{"compound": "Mo2Re2S7Se", "space_group": "Pm", "system": "neutral Va_S center (site 1 of 7), supercell size: 24 atoms, reference: pure elements", "method": "BEEF-vdW", "remark": "doubtful: it includes the strain energy of another functional's geometry", "defect formation energy [eV]": 1.24}